Calculated properties

* a-InGaZnO4 (cooling rate 3 K/ps), O atom (bonded to 2 Ga and 1 Zn; 2.99 Å from the defect) at an O vacancy holding two H (charge 0; as two H on metals; the missing O was bonded to 1 In, 1 Ga and 1 Zn; nearest metals Zn at 2.1 Å, In at 2.1 Å, Zn at 2.7 Å, Ga at 3.0 Å and Ga at 3.1 Å): DFT-r2SCAN (remark: such values missed their lab check; a learned potential made the glass) ¹⁷O QCC (C_Q) -5.05 MHz, electric-field-gradient (EFG) asymmetry η 0.85